- rock-salt ZrN [#225], along: 1 0 0: r²SCAN ideal strength in tension 29.9 GPa, critical strain at the ideal tensile strength 12 %
- trigonal IrTe2, along: 0 0 1: rev-vdW-DF2 ideal strength in tension 3.6 GPa, critical strain at the ideal tensile strength 16 %